Relaxed structures from a DFT study of an O vacancy near the interface of Al2O3 on In-terminated InP(001)

They can include metastable forms and reference structures, such as a clean host or a free molecule. Learned potentials proposed many of the starting structures, and made any amorphous part.

A periodic cell (Al58H2In56O97P48, charge -2), relaxed in r2SCAN:
261
Lattice="11.8136 0 0 0 11.8136 0 0.3338 0.4991 31.6408" pbc="T T T"
In 6.457 5.694 0.013
In 0.491 0.144 0.068
In 8.985 3.039 0.135
O 7.86 10.849 0.092
In 2.751 3.288 0.208
In 11.514 6.275 0.153
In 6.044 0.053 0.407
In 8.899 9.222 0.861
In 2.923 9.096 1.007
P 4.507 4.742 1.535
P 7.402 1.776 1.688
P 10.28 4.637 1.682
P 1.533 1.712 1.817
P 1.352 7.401 1.828
P 7.306 7.48 1.754
P 10.623 10.766 1.832
P 4.547 10.644 2.033
In 5.883 3.268 3.137
In 8.951 0.294 3.186
In 11.808 3.192 3.183
In 3.055 6.062 3.209
In 8.84 6.086 3.241
In 11.84 9.1 3.293
In 2.962 0.324 3.384
In 5.969 8.984 3.359
P 4.53 1.771 4.733
P 10.353 1.762 4.729
P 1.536 4.61 4.672
P 7.373 4.632 4.721
P 10.355 7.567 4.698
P 7.496 10.561 4.668
P 4.412 7.574 4.764
P 1.538 10.541 4.769
In 5.988 0.21 6.168
In 11.828 0.232 6.18
In 2.989 3.174 6.216
In 8.869 3.189 6.222
In 5.934 6.114 6.222
In 11.877 6.107 6.163
In 8.918 9.072 6.193
In 2.988 9.082 6.265
P 1.508 1.683 7.66
P 7.428 1.678 7.682
P 4.461 4.641 7.682
P 10.386 4.654 7.657
P 1.502 7.581 7.679
P 7.422 7.612 7.657
P 4.499 10.569 7.667
P 10.382 10.55 7.658
In 8.916 6.141 9.141
In 2.988 0.212 9.155
In 8.91 0.196 9.164
In 11.835 3.146 9.158
In 5.944 3.163 9.161
In 2.99 6.111 9.165
In 5.952 9.078 9.168
In 11.839 9.068 9.158
P 4.464 1.689 10.611
P 10.379 1.658 10.64
P 1.498 4.637 10.602
P 7.44 4.657 10.59
P 4.49 7.567 10.614
P 10.373 7.601 10.635
P 1.498 10.547 10.61
P 7.437 10.539 10.629
In 5.972 0.235 12.101
In 2.971 3.164 12.09
In 8.892 3.17 12.095
In 5.994 6.118 12.133
In 11.847 6.098 12.119
In 2.968 9.034 12.06
In 8.889 9.058 12.148
In 11.831 11.975 12.17
P 4.488 4.619 13.535
P 4.493 10.49 13.45
P 1.51 1.696 13.55
P 7.375 1.773 13.571
P 10.385 4.605 13.567
P 1.522 7.573 13.561
P 7.468 7.556 13.646
P 10.318 10.519 13.644
In 3.05 11.981 14.912
In 3.039 6.093 15.022
In 5.983 9.147 15.038
In 8.851 0.324 15.075
In 11.874 3.172 15.109
In 8.942 6.011 15.147
In 11.773 8.921 15.104
In 5.819 3.139 15.159
P 1.43 10.624 16.288
P 4.49 1.458 16.534
P 1.754 4.487 16.472
P 4.586 7.565 16.489
P 7.294 10.731 16.496
P 10.401 1.691 16.57
P 7.385 4.561 16.622
P 10.436 7.359 16.698
In 2.864 9.021 17.538
In 9.152 9.436 17.689
In 11.356 11.432 17.915
In 2.711 2.488 18.034
In 6.443 6.517 17.952
In 8.818 2.959 18.111
In 0.494 5.961 18.053
In 6.003 0.303 18.423
O 1.39 7.782 18.398
O 7.439 8.17 18.578
O 7.742 1.396 19.126
O 4.455 3.228 19.143
H 9.592 4.02 19.243
O 2.512 10.006 19.354
O 8.445 10.347 19.574
O 3.419 5.969 19.654
O 4.235 0.621 19.771
O 0.614 4.691 19.822
O 5.489 10.148 19.769
Al 4.621 4.769 19.914
O 6.093 5.81 19.945
Al 1.101 8.68 19.871
Al 7.049 9.287 19.898
Al 1.11 2.998 20.142
O 11.249 9.324 20.052
O 11.493 11.775 20.098
Al 3.837 10.759 20.275
Al 10.011 10.71 20.383
Al 4.365 2.208 20.721
O 11.865 7.155 20.819
Al 7.936 1.41 20.936
O 11.432 2.506 20.971
O 6.226 2.147 21.124
Al 3.113 6.774 21.125
O 2.551 2.947 21.203
O 2.316 8.298 21.155
Al 0.438 5.577 21.331
O 9.514 0.531 21.375
O 7.112 8.241 21.399
Al 6.181 6.697 21.515
O 4.747 4.02 21.557
Al 10.891 8.435 21.622
Al 11.378 0.805 21.718
O 8.499 3.085 21.665
O 9.524 9.701 21.791
O 3.139 10.661 22.006
Al 10.24 3.283 22.076
Al 6.664 3.673 22.092
O 2.106 5.626 22.1
O 7.278 11.942 22.139
O 4.536 6.902 22.164
O 4.239 1.212 22.349
O 10.886 4.942 22.312
O 1.207 0.919 22.545
O 6.908 5.439 22.546
Al 3.05 4.071 22.561
Al 2.151 9.261 22.637
O 9.771 7.436 22.66
Al 8.368 8.627 22.724
O 0.328 9.143 22.723
Al 5.924 1.074 22.779
Al 8.935 11.496 23.004
Al 2.827 12.161 22.982
O 10.825 11.55 23.286
O 10.936 2.393 23.45
O 6.462 2.689 23.555
Al 10.217 6.026 23.595
O 1.583 3.737 23.759
O 2.86 8.115 23.824
Al 0.973 2.068 23.925
O 4.112 4.748 23.858
Al 3.782 6.565 23.945
O 8.441 10.019 23.947
Al 11.772 10.303 24.025
O 8.764 1.126 24.147
O 7.529 7.718 24.064
Al 7.227 6.005 24.227
O 1.777 10.363 24.302
O 8.917 5.204 24.439
O 2.75 1.249 24.536
O 6.084 0.449 24.576
O 11.672 6.369 24.577
Al 7.267 1.752 24.781
Al 1.137 5.102 24.855
O 5.236 6.81 24.91
Al 10.244 1.634 25.047
Al 2.368 8.986 25.28
Al 8.109 8.963 25.335
O 12.026 1.441 25.398
Al 4.996 4.624 25.383
O 6.751 4.78 25.417
O 2.572 5.94 25.395
O 10.959 9.58 25.422
O 6.296 9.57 25.628
O 9.395 7.612 25.78
Al 8.469 4.129 25.89
Al 11.32 7.775 25.864
Al 3.659 1.426 26.037
O 10.145 3.308 25.984
Al 6.034 11.262 26.037
O 4.568 3.006 26.123
Al 5.361 8.153 26.071
O 7.75 2.505 26.248
O 0.99 4.285 26.449
O 1.204 8.313 26.401
O 3.692 8.75 26.407
O 9.695 0.469 26.48
O 4.53 11.84 26.74
O 8.547 9.73 26.938
Al 10.226 10.527 26.881
Al 0.728 0.98 26.974
O 4.469 5.344 27.038
Al 2.584 5.087 27.129
Al 11.367 3.582 27.229
O 11.064 6.532 27.187
Al 9.301 6.644 27.242
O 12.04 11.18 27.238
O 2.363 1.454 27.297
O 6.528 7.464 27.276
O 8.62 5.047 27.439
O 6.9 12.084 27.402
Al 8.39 1.289 27.567
Al 2.568 8.079 27.768
Al 4.785 3.655 27.88
O 11.52 1.991 28.044
O 1.904 6.415 28.117
Al 5.524 6.327 28.288
Al 7.643 8.848 28.283
O 3.04 3.797 28.371
O 10.796 9.424 28.422
Al 12.06 6.124 28.541
Al 5.355 12.182 28.513
O 4.86 2.085 28.616
O 4.125 7.546 28.582
O 6.139 4.623 28.651
O 8.829 7.464 28.677
O 6.097 9.686 28.691
O 8.558 2.672 28.757
O 11.634 4.426 28.815
Al 0.391 10.369 28.766
Al 3.041 1.929 28.924
Al 7.868 4.25 28.9
O 1.98 9.525 28.869
O 9.187 12.114 29.023
O 3.662 11.952 29.331
Al 10.633 1.217 29.401
Al 5.156 8.553 29.6
Al 10.013 8.392 29.68
O 11.467 7.105 29.798
O 8.482 9.536 29.795
O 11.773 11.711 29.895
O 6.101 7.085 29.951
Al 3.005 10.512 29.976
Al 8.006 11.204 29.973
O 6.42 12.053 30
O 1.729 2.159 30.145
Al 0.549 3.49 30.159
O 8.117 4.829 30.608
O 10.9 2.472 30.719
O 4.153 9.385 30.73
H 4.29 2.969 30.879
O 1.267 4.735 31.185
O 10.38 8.425 31.435
O 2.101 10.851 31.438

A periodic cell (Al58H2In56O97P48, charge -2), relaxed in r2SCAN:
261
Lattice="11.8136 0 0 0 11.8136 0 0.3338 0.4991 31.6408" pbc="T T T"
In 0.452 0.149 0.01
O 7.931 10.852 0.066
In 9.031 3.122 0.2
In 11.46 6.312 0.21
In 6.111 0.045 0.408
In 2.746 3.442 0.361
In 2.928 9.102 1.008
In 8.893 9.225 0.989
P 4.394 4.971 1.632
P 7.376 1.846 1.696
P 1.461 1.747 1.807
P 10.258 4.71 1.787
P 7.166 7.622 1.822
P 1.29 7.484 1.886
P 10.602 10.841 1.87
P 4.521 10.709 2.025
In 5.797 3.407 3.067
In 8.903 0.365 3.213
In 11.799 3.249 3.232
In 8.722 6.211 3.229
In 2.919 6.094 3.317
In 11.808 9.191 3.34
In 2.931 0.402 3.361
In 5.975 9.129 3.443
P 4.484 1.873 4.737
P 7.31 4.706 4.737
P 10.287 7.66 4.739
P 10.31 1.832 4.777
P 1.423 4.681 4.822
P 4.351 7.681 4.803
P 1.516 10.639 4.819
P 7.446 10.72 4.797
In 11.797 0.322 6.211
In 5.925 0.365 6.218
In 2.96 3.249 6.246
In 8.817 3.285 6.225
In 5.877 6.21 6.214
In 11.773 6.214 6.227
In 8.869 9.171 6.226
In 2.961 9.173 6.301
P 1.477 1.771 7.73
P 4.428 4.731 7.734
P 10.307 4.742 7.732
P 1.452 7.682 7.735
P 7.373 7.693 7.706
P 10.346 10.641 7.72
P 4.459 10.678 7.73
P 7.384 1.805 7.756
In 2.957 0.302 9.201
In 8.871 0.302 9.182
In 5.91 3.28 9.21
In 11.803 3.258 9.176
In 2.945 6.204 9.176
In 8.85 6.231 9.187
In 5.913 9.172 9.183
In 11.806 9.167 9.195
P 4.438 1.787 10.683
P 10.352 1.766 10.682
P 1.459 4.749 10.669
P 7.397 4.755 10.692
P 4.449 7.657 10.663
P 10.35 7.678 10.691
P 1.466 10.638 10.685
P 7.404 10.631 10.677
In 5.957 0.331 12.133
In 2.938 3.268 12.113
In 8.884 3.269 12.129
In 2.924 9.101 12.092
In 8.873 9.15 12.146
In 11.814 0.292 12.18
In 5.931 6.214 12.174
In 11.82 6.208 12.183
P 4.434 10.589 13.486
P 1.463 1.832 13.618
P 7.428 1.821 13.631
P 4.437 4.706 13.614
P 10.37 4.692 13.662
P 7.464 7.641 13.668
P 1.488 7.683 13.685
P 10.316 10.617 13.659
In 2.985 0.268 14.916
In 5.954 9.219 14.975
In 8.923 0.376 15.127
In 5.87 3.221 15.112
In 2.958 6.129 15.104
In 11.804 3.237 15.208
In 8.914 6.115 15.182
In 11.749 9.111 15.157
P 4.584 7.626 16.45
P 1.361 10.837 16.436
P 4.557 1.508 16.479
P 7.262 10.808 16.474
P 10.445 1.681 16.744
P 7.395 4.604 16.653
P 1.549 4.681 16.664
P 10.466 7.489 16.741
In 2.934 9.176 17.408
In 8.802 9.16 17.536
In 2.853 2.764 17.811
In 6.292 6.47 17.961
In 8.83 3.027 18.174
In 0.56 0.702 18.339
O 1.492 7.963 18.345
In 6.026 0.369 18.426
In 0.413 6.203 18.435
O 7.289 8.131 18.604
O 7.775 1.402 19.128
O 4.4 3.262 19.143
H 9.543 4.124 19.316
O 2.674 10.146 19.316
O 8.629 10.247 19.37
O 4.27 0.656 19.74
O 3.36 5.956 19.652
Al 1.314 9.005 19.734
O 5.63 10.243 19.834
O 0.672 4.572 19.881
Al 7.139 9.305 19.932
Al 4.573 4.779 19.966
O 6.048 5.789 19.953
O 11.416 9.328 19.992
O 11.6 11.774 20.154
Al 1.077 2.922 20.252
Al 10.124 10.658 20.318
Al 3.977 10.815 20.328
O 11.695 6.919 20.603
Al 4.369 2.192 20.733
Al 7.951 1.377 20.933
O 11.373 2.446 20.966
O 6.23 2.138 21.101
Al 3.063 6.769 21.127
O 2.241 8.289 21.084
O 2.558 2.87 21.186
O 9.525 0.427 21.324
Al 0.411 5.473 21.375
O 7.142 8.205 21.374
Al 6.174 6.683 21.521
Al 10.95 8.323 21.488
O 4.704 3.966 21.563
O 9.555 9.544 21.61
O 8.505 3.023 21.684
Al 11.358 0.79 21.845
O 3.186 10.59 21.993
Al 10.227 3.232 22.121
Al 6.678 3.626 22.112
O 2.081 5.598 22.102
O 4.513 6.87 22.127
O 7.28 11.896 22.091
O 4.251 1.122 22.319
O 10.902 4.854 22.384
O 1.245 0.862 22.544
O 6.876 5.392 22.524
Al 3.044 4.035 22.574
O 9.851 7.359 22.61
Al 2.144 9.205 22.621
Al 8.453 8.533 22.669
O 0.325 9.022 22.674
Al 5.93 1.006 22.782
Al 8.928 11.455 22.986
Al 2.846 12.068 23.001
O 10.82 11.422 23.231
O 10.969 2.21 23.376
O 6.459 2.612 23.547
Al 10.222 5.999 23.642
O 1.595 3.673 23.741
O 2.861 8.049 23.782
O 4.129 4.694 23.859
O 8.507 9.934 23.857
Al 1.056 1.978 23.965
Al 3.8 6.512 23.983
O 7.592 7.647 23.995
Al 11.754 10.178 23.991
O 8.775 1.078 24.101
Al 7.184 5.966 24.225
O 1.779 10.296 24.226
O 8.896 5.122 24.361
O 2.782 1.191 24.53
O 6.107 12.17 24.536
O 11.71 6.303 24.577
Al 7.271 1.672 24.781
Al 1.17 5.046 24.873
O 5.301 6.79 24.857
Al 10.273 1.546 25.04
Al 2.392 8.935 25.251
Al 8.147 8.887 25.284
O 12.054 1.332 25.379
Al 5.019 4.488 25.383
O 6.762 4.687 25.371
O 2.608 5.896 25.388
O 10.98 9.494 25.408
O 6.331 9.495 25.555
O 9.446 7.501 25.707
Al 8.515 4.051 25.804
O 10.211 3.245 25.872
Al 11.367 7.708 25.87
Al 6.029 11.166 26.011
Al 3.667 1.342 26.067
O 4.615 2.889 26.107
Al 5.389 8.102 26.079
O 7.801 2.432 26.219
O 1.035 4.212 26.435
O 1.24 8.258 26.365
O 3.718 8.711 26.356
O 9.711 12.171 26.393
O 4.521 11.733 26.7
O 8.569 9.635 26.884
Al 10.249 10.44 26.902
Al 0.725 0.915 26.997
O 4.527 5.252 27.012
Al 11.378 3.544 27.209
Al 2.623 5.03 27.166
O 11.112 6.498 27.2
Al 9.346 6.581 27.215
O 6.596 7.375 27.201
O 12.047 11.107 27.23
O 2.368 1.394 27.296
O 8.73 4.95 27.326
O 6.897 12.016 27.334
Al 8.433 1.129 27.493
Al 2.586 8.035 27.758
Al 4.856 3.563 27.882
O 11.501 1.948 27.987
O 1.912 6.37 28.114
Al 7.63 8.765 28.248
Al 5.63 6.235 28.266
O 3.107 3.732 28.352
O 10.786 9.384 28.436
O 6.293 4.487 28.545
O 4.165 7.471 28.494
Al 5.365 12.067 28.516
O 4.885 1.985 28.6
O 8.843 2.508 28.62
Al 12.072 6.091 28.597
O 8.851 7.408 28.626
O 6.044 9.603 28.583
Al 8.059 4.084 28.773
O 11.679 4.377 28.79
O 1.962 9.477 28.847
Al 0.362 10.362 28.808
Al 3.057 1.877 28.94
O 9.187 11.959 28.929
O 3.672 11.875 29.308
Al 10.486 1.306 29.35
Al 5.164 8.458 29.578
Al 9.976 8.352 29.696
O 11.449 7.086 29.83
O 8.415 9.447 29.759
O 6.152 7.008 29.869
O 11.696 11.744 29.858
Al 3.001 10.443 29.963
Al 8.038 11.125 29.975
O 6.448 11.962 29.981
O 1.722 2.122 30.111
Al 0.558 3.465 30.186
O 8.522 4.712 30.321
O 10.9 2.467 30.729
O 4.14 9.299 30.703
H 4.201 3.105 30.929
O 1.232 4.748 31.188
O 2.071 10.825 31.396
O 10.327 8.447 31.452
In 7.05 6.022 31.56

A periodic cell (Al58H2In56O97P48, charge +2), relaxed in r2SCAN:
261
Lattice="11.8136 0 0 0 11.8136 0 0.3338 0.4991 31.6408" pbc="T T T"
In 0.519 0.138 0.049
In 8.994 3.039 0.121
In 11.522 6.277 0.144
O 7.904 10.861 0.1
In 2.757 3.299 0.191
In 6.069 0.038 0.411
In 8.929 9.225 0.87
In 2.947 9.078 0.988
P 4.528 4.747 1.528
P 7.421 1.774 1.69
P 10.296 4.635 1.681
P 1.558 1.711 1.811
P 1.368 7.396 1.834
P 7.326 7.482 1.75
P 10.654 10.773 1.838
P 4.563 10.632 2.032
In 5.906 3.277 3.123
In 8.979 0.303 3.179
In 11.831 3.194 3.168
In 3.08 6.063 3.201
In 8.863 6.09 3.229
In 0.056 9.104 3.289
In 2.986 0.326 3.37
In 5.993 8.982 3.351
P 4.552 1.78 4.727
P 10.382 1.769 4.737
P 1.559 4.615 4.673
P 7.395 4.642 4.723
P 10.372 7.581 4.697
P 7.517 10.568 4.668
P 4.436 7.576 4.772
P 1.561 10.553 4.777
In 0.089 6.123 6.146
In 6.017 0.226 6.153
In 11.859 0.248 6.184
In 3.02 3.183 6.211
In 8.897 3.207 6.214
In 5.961 6.124 6.224
In 8.942 9.088 6.191
In 3.015 9.091 6.26
P 1.542 1.703 7.678
P 7.449 1.7 7.682
P 4.484 4.653 7.697
P 10.414 4.679 7.655
P 1.52 7.599 7.682
P 7.448 7.626 7.671
P 4.525 10.588 7.665
P 10.403 10.568 7.672
In 11.875 3.191 9.149
In 8.951 6.159 9.144
In 3.03 0.228 9.16
In 8.935 0.231 9.16
In 5.976 3.179 9.167
In 3.007 6.129 9.16
In 5.975 9.1 9.161
In 11.86 9.084 9.162
P 4.494 1.714 10.641
P 10.405 1.718 10.63
P 1.516 4.683 10.636
P 7.48 4.671 10.606
P 4.501 7.595 10.613
P 1.525 10.568 10.619
P 7.449 10.578 10.631
P 10.405 7.613 10.665
In 11.877 0.236 12.127
In 6.013 0.27 12.13
In 2.996 3.199 12.098
In 8.949 3.211 12.12
In 6.02 6.144 12.1
In 2.974 9.037 12.067
In 8.907 9.096 12.128
In 11.877 6.134 12.177
P 4.478 10.529 13.45
P 4.544 4.637 13.531
P 1.504 1.77 13.581
P 7.476 1.773 13.608
P 1.528 7.632 13.648
P 7.465 7.605 13.618
P 10.346 10.604 13.582
P 10.405 4.653 13.656
In 3.028 12.013 14.902
In 3.092 6.101 15.007
In 5.974 9.172 14.997
In 8.961 0.317 15.136
In 5.938 3.188 15.127
In 11.728 9.062 15.104
In 11.795 3.133 15.198
In 8.962 6.143 15.169
P 4.659 1.4 16.44
P 1.357 10.786 16.368
P 1.848 4.398 16.461
P 4.558 7.62 16.488
P 7.273 10.78 16.467
P 7.454 4.598 16.632
P 10.483 7.521 16.683
P 10.468 1.616 16.771
In 2.87 9.164 17.487
In 8.843 9.138 17.596
In 2.908 2.413 17.924
In 6.335 6.453 17.939
In 8.844 2.99 18.191
O 1.445 7.846 18.337
In 0.592 0.529 18.367
In 1.466 5.822 18.422
In 6.036 0.31 18.492
O 7.266 8.143 18.6
O 7.745 1.395 19.149
O 4.361 3.267 19.158
O 2.495 10.132 19.321
H 9.516 4.066 19.358
O 8.545 10.281 19.385
O 4.178 0.684 19.725
O 3.262 5.944 19.679
Al 1.098 8.724 19.824
O 5.541 10.27 19.782
O 0.673 4.613 19.94
O 5.964 5.846 19.936
Al 7.065 9.322 19.922
O 11.255 9.347 19.946
Al 4.549 4.775 19.979
O 11.551 11.802 20.177
Al 1.052 2.95 20.342
Al 10.045 10.715 20.328
Al 3.837 10.819 20.292
Al 4.353 2.205 20.778
O 11.914 7.155 20.762
Al 7.917 1.416 20.963
O 11.334 2.488 20.991
O 6.202 2.175 21.113
O 2.337 8.349 21.085
O 2.549 2.895 21.22
Al 3.058 6.803 21.209
O 9.491 0.485 21.339
Al 0.391 5.593 21.401
O 7.099 8.251 21.377
Al 6.165 6.709 21.526
Al 10.887 8.43 21.549
O 4.678 4.008 21.579
O 8.47 3.068 21.706
O 9.497 9.657 21.672
Al 11.315 0.829 21.863
O 3.141 10.663 21.985
Al 10.19 3.298 22.14
Al 6.668 3.658 22.137
O 2.076 5.623 22.133
O 4.517 6.872 22.144
O 7.248 11.935 22.119
O 10.851 4.944 22.348
O 4.23 1.165 22.35
O 6.874 5.429 22.532
O 1.202 0.925 22.561
Al 3.025 4.064 22.613
O 9.799 7.431 22.61
O 0.32 9.16 22.645
Al 2.141 9.27 22.611
Al 8.391 8.607 22.694
Al 5.903 1.034 22.831
Al 8.902 11.495 23.008
Al 2.807 12.12 23.019
O 10.791 11.504 23.267
O 10.927 2.308 23.419
O 6.427 2.656 23.574
Al 10.172 6.062 23.641
O 1.559 3.726 23.757
O 2.839 8.094 23.776
O 4.107 4.726 23.888
O 8.465 9.995 23.897
Al 1.005 2.042 23.98
Al 3.769 6.547 24.021
O 7.559 7.702 24.016
Al 11.758 10.27 24.002
O 8.747 1.123 24.134
Al 7.148 6.019 24.244
O 1.781 10.358 24.243
O 8.873 5.191 24.419
O 6.086 0.414 24.586
O 2.745 1.239 24.551
O 11.669 6.371 24.565
Al 7.253 1.731 24.814
Al 1.12 5.107 24.871
O 5.286 6.844 24.857
Al 10.223 1.619 25.079
Al 2.373 8.977 25.249
Al 8.124 8.947 25.309
O 12.011 1.417 25.407
Al 5.003 4.491 25.389
O 6.732 4.742 25.402
O 2.56 5.952 25.383
O 10.962 9.564 25.401
O 6.323 9.554 25.595
O 9.409 7.582 25.739
Al 8.466 4.125 25.881
Al 11.33 7.772 25.868
O 10.157 3.31 25.953
Al 3.654 1.366 26.073
O 4.589 2.918 26.137
Al 5.379 8.154 26.064
Al 6.041 11.226 26.061
O 7.766 2.498 26.254
O 0.998 4.268 26.443
O 1.212 8.314 26.373
O 3.701 8.735 26.359
O 9.682 0.457 26.471
O 4.524 11.782 26.749
O 8.558 9.709 26.91
Al 10.228 10.515 26.884
Al 0.714 0.965 26.994
O 4.472 5.291 26.993
Al 2.591 5.066 27.141
Al 11.362 3.58 27.23
O 11.071 6.526 27.178
Al 9.304 6.636 27.227
O 6.551 7.435 27.24
O 12.029 11.162 27.228
O 2.354 1.422 27.311
O 8.625 5.037 27.424
O 6.899 12.08 27.401
Al 8.39 1.278 27.585
Al 2.573 8.07 27.742
Al 4.792 3.619 27.898
O 11.507 1.988 28.04
O 1.906 6.408 28.099
Al 5.54 6.303 28.253
Al 7.645 8.84 28.267
O 3.048 3.774 28.369
O 10.791 9.414 28.414
Al 12.064 6.123 28.54
O 4.141 7.523 28.524
Al 5.359 12.141 28.533
O 4.863 2.05 28.631
O 6.145 4.604 28.632
O 6.078 9.67 28.627
O 8.833 7.459 28.659
O 8.573 2.664 28.763
O 11.642 4.422 28.81
O 1.981 9.507 28.846
Al 0.391 10.354 28.761
Al 3.045 1.898 28.938
Al 7.877 4.242 28.894
O 9.197 12.101 29.016
O 3.662 11.929 29.341
Al 10.635 1.214 29.409
Al 5.155 8.535 29.561
Al 10.009 8.382 29.674
O 11.468 7.104 29.793
O 8.466 9.523 29.785
O 6.109 7.076 29.917
O 11.784 11.707 29.885
Al 3.001 10.482 29.966
Al 8.032 11.195 29.985
O 6.432 12.01 30.011
O 1.735 2.154 30.154
Al 0.553 3.489 30.159
O 8.124 4.828 30.6
O 10.908 2.47 30.723
O 4.154 9.351 30.706
H 4.311 3.001 30.869
O 1.269 4.737 31.185
O 10.381 8.42 31.431
O 2.101 10.821 31.433
In 6.805 6.204 31.624
